{"compound": "Ba2LaIrO6", "space_group": "C2/m", "system": "-0.5% biaxial strain in the (001) plane", "method": "PBEsol", "density of states within about 0.2 eV of the Fermi level [states/eV per atom]": 0.351, "spin polarisation near the Fermi level [%]": -90.84, "largest spin moment on one atom [μB]": 0.838, "energy relative to the unstrained cell [meV/atom]": 0.378, "mean in-plane stress, positive in tension [GPa]": -0.692}
{"compound": "BaLaMn2S5", "space_group": "P4/mmm", "system": "under an applied pressure of 4 GPa", "method": "PBEsol+SOC", "density of states within about 0.2 eV of the Fermi level [states/eV per atom]": 0.423, "largest spin moment on one atom [μB]": 3.171, "largest orbital moment on one atom, in size [μB]": 0.013}
{"compound": "Ti3Pd5", "space_group": "P4/mmm", "system": "ε_[100] = +1.2%, uniaxial", "method": "optB88-vdW", "density of states within about 0.2 eV of the Fermi level [states/eV per atom]": 0.706}
{"compound": "Ti5Al", "space_group": "Cmmm", "method": "rSCAN", "remark": "doubtful: the average over energy may be far from the value at the Fermi level itself, and can even change the other way", "density of states within about 0.2 eV of the Fermi level [states/eV per atom]": 1.202}
{"compound": "RuFe3Zn4", "space_group": "P4/mmm", "method": "HSE06", "remark": "doubtful: the cell isn't fully relaxed", "density of states within about 0.2 eV of the Fermi level [states/eV per atom]": 0.333, "spin polarisation near the Fermi level [%]": -31.04, "largest spin moment on one atom [μB]": 3.271}
{"compound": "Zr2PdMn3Al2", "space_group": "P3m1", "system": "spin-paired calculation", "method": "MS0", "density of states within about 0.2 eV of the Fermi level [states/eV per atom]": 0.791}
{"compound": "Ag2GeSiTe4", "space_group": "Fmm2", "method": "PBEsol", "density of states within about 0.2 eV of the Fermi level [states/eV per atom]": 0.060}
{"compound": "Zr2Au4Zn3", "space_group": "C2/m", "method": "r2SCAN+SOC", "density of states within about 0.2 eV of the Fermi level [states/eV per atom]": 0.412}